DFT results

When interstitial nitrogen (N_i) in bixbyite indium oxide (No. 206) (charge +2, spin 1/2, about C1 symmetry, nucleus: In with 5 O at 2.09 to 2.23 Å and 1 N at 2.29 Å, 2.29 Å from the atom with the most spin) is calculated with PBEsol on HSE06 geometries, the quadrupolar coupling constant CQ of ¹¹⁵In is 121 MHz and the local spin population from Voronoi analysis is 0.007 electrons.